Computed values

Calculations on Na4BaAs2Se in I4/mcm, #140 with r²SCAN+rVV10 yield a volume of 27 Å³ per atom. Calculations on RbSbSe2 in P-1, #2 with r²SCAN+rVV10 yield a net moment of 0.0 μB per atom.